DFT results

Q: What does a photovoltaic cell's simulation (drift-diffusion, with HSE06's gap and AMSET on r2SCAN's bands) give for ordered Ga0.5Al0.5Sb [R3m, no. 160]?
A: The η_cell under solar irradiation is 8.1 %, the J–V curve fill factor under solar irradiation is 61 %, the short-circuit photocurrent normalised to incident solar power is 444 mA/W and the open-circuit voltage (VOC) in sunlight is 0.30 V.

Task: estimate the a photovoltaic cell's simulation (drift-diffusion, with HSE06's gap and AMSET on r2SCAN's bands) result for Tb2Se3 (terbium(III) selenide) [Pnma, no. 62].
Answer: η_cell under solar irradiation 1.91 %, J–V curve fill factor under solar irradiation 48 %, short-circuit photocurrent normalised to incident solar power 246 mA/W and open-circuit voltage (VOC) in sunlight 0.16 V